Simulation summary

Mn₃FeZn₂Al₂ (Fmmm, orthorhombic) / PET-OMat-S (machine-learned potential) / average volume per atom 13.2 Å3/atom